Simulation summary

Q: What does DFT (r2SCAN) give for iron hemiboride (1 0 1) (space group I4/mcm) (8.0 Å film)?
A: The magnetic moment is 1.59 μB per atom.

Task: estimate the PBE+D3(BJ) result for a 2D form of NbMoS<sub>4</sub> (space group Cm) (1 layer).
Answer: energy of cleavage 0.60 J m-2

Q: What does PBE+D3 give for HgCd<sub>2</sub>S<sub>2</sub>Se (11-20) (space group P3m1) (6.3 Å film)?
A: The VBM depth below vacuum is 5.61 eV.

Task: estimate the DFT (r2SCAN) result for a (001) thin film of aluminium nitride (about 8 Å thick, with In for the outermost Al).
Answer: calculated lowest direct band-gap energy E<sub>dir</sub> 1.827 eV